Compound  Symmetry  Case  Method  Remark  Result
gas-phase abstraction Rh(EtCp)(chd) + H → Rh(cyclo[CH2CHCHCHCHCH])(EtCp) + H2  -  chd: 1,3-cyclohexadiene  PW6B95-D3(BJ)//ωB97X-D3(BJ)  the same calculation in ωB97M-V missed its lab check on activation energies  enthalpy of activation at 298 K (doublet pathway, from separated reactants) -0.8 kJ mol⁻¹
4H-SiC  P63mc  Be on Si's site next to interstitial O, 4H polytype, charge -1, spin 1/2, on the quasi-cubic site of Si, about Cs symmetry, nucleus: C with 4 Si at 1.86 to 1.90 Å, 2.83 Å from the atom with the most spin, mean of 2 alike  PBEsol on HSE06 geometries  -  ¹³C isotropic hyperfine parameter a_iso 16.6 MHz; b(¹³C) (where A∥ = a + 2b) 3.11 MHz; integrated spin magnetization in the atom's Voronoi volume 0.030 electrons
polar orthorhombic (Pca21) ZrO2 with Lu on 6.25% of the cation sites and compensating vacancies on 1.56% of the O sites  -  (111) film at 0% biaxial strain, one quasi-random Zr30Lu2O63 cell, uniform polarization reversal with oxygen crossing the cation planes, through Pbcm  GGA-PBEsol  the same calculation in r2SCAN+rVV10 missed its lab check; real films switch at far lower fields  intrinsic switching field from the maximum slope of the energy path, forward 16.5 MV/cm; backward intrinsic coercive field (maximum-slope estimate from the switching path) 15.1 MV/cm
GaN  -  Be-P pair (BeGa–PN), charge 0, spin 1/2, about Cs symmetry, nucleus: Ga with 3 N at 1.92 to 1.94 Å and 1 P at 2.24 Å, 2.24 Å from the atom with the most spin, mean of 2 alike  PBEsol on HSE06 geometries  the isotropic part lacks core polarization  ⁶⁹Ga isotropic hyperfine coupling -26.3 MHz; b(⁶⁹Ga) (axial hf term, A∥ = a + 2b) 3.80 MHz
AlN  -  Hf-Zr pair (HfAl–ZrAl), charge -1, spin 1/2, about Cs symmetry, nucleus: Hf with 5 N at 2.08 to 2.86 Å, part of the defect, 2.78 Å from the atom with the most spin  HSE  hardly checked against measurements for such a metal; the isotropic part lacks core polarization  isotropic component of the ¹⁷⁷Hf hyperfine tensor 36.6 MHz; ¹⁷⁷Hf anisotropic hyperfine parameter b (A∥ = a + 2b) 13.5 MHz
zinc-blende ZnSe  F-43m  Ge on Zn's site, neutral, 1e20 defects/cm³, 300 K, relaxation-time approximation  PBEsol (partly with r2SCAN force constants) + T-matrix and Boltzmann transport  the same calculation in r2SCAN missed its lab check; from a small supercell, whose images affect the defect strongly  frequency below which phonons contribute 50% of κ_L 1.7 THz; phonon mean free path ℓ at which the normalised accumulated κ is 50% 62 nm
CH3CH2CH2CH* → CH3CH2CH2C* + H* on Ir(100)  -  -  rev-vdW-DF2  -  stretched C-H bond length in the TS geometry (bond breaking) 1.35 Å; imaginary frequency of the transition state (magnitude, rigid slab) 80 cm-1; net Bader charge on the adsorbate in the activated complex -0.21 e; ΔZPE‡ (forward) -0.14 eV
aqueous conversion of [MoO2(C7H4O3)(OH)(H2O)]⁻ (distorted octahedral, singlet, ligand bound by 1 carboxyl O and 1 phenolic O) to [MoO3(C7H5O3)]⁻ (tetrahedral, singlet, ligand bound by 1 carboxyl O, protonated at phenolic O)  -  balanced by liquid water; ligand, in any protonation state: salicylate  r2SCAN-D4/SMD//B3LYP-D4 with no outer waters  not checked against measurements  standard ΔG at 25 °C -1.1 kJ mol⁻¹
atomic iodine adsorbed on the Si-terminated (10-12) surface of TaSi2 with 17.7 preadsorbed tantalum atoms per nm²  -  surface cell area 1.53 nm²  RPBE//rev-vdW-DF2  the same calculation in rev-vdW-DF2 missed its lab check on clean surfaces; the surface itself rearranges; the layer has a lower arrangement that the search missed  E_ads (negative if bound) -3.77 eV
tetragonal P4mm BaTiO3(001) ferroelectric capacitor with Pt(001) electrodes under short-circuit boundary conditions  -  17 cation planes, BaO termination, platinum (fcc) strained to fit the film, abrupt single-domain model, lead replacing every outermost cation at the top interface  LDA on r2SCAN+rVV10 geometries  not checked against measurements  average electron barrier of the two contacts, poled up minus poled down -0.33 eV; energy difference between polarization states (up minus down) 0.27 J/m2
rock-salt ZrN  Fm-3m  Fe on Zr's site  r²SCAN  not checked against measurements  diagonal component of the isotropic elastic dipole tensor, P_11 = P_22 = P_33 (positive for lattice expansion) -5.4 eV
one H atom on free-standing graphene with a 21.8° tilt boundary of pentagons and heptagons  -  -  r2SCAN+rVV10  not checked against measurements; roughly relaxed, and needn't be a minimum or a saddle  total energy referenced to the isolated atom, held at the widest channel's constriction 2.10 eV